{"formula": "CoPd4PtSi3", "sg": "Pm, No. 6", "case": "+4.5% shear strain between [001] and [010]", "xc": "PBEsol", "total magnetic moment per atom [μ_B/atom]": 0.08}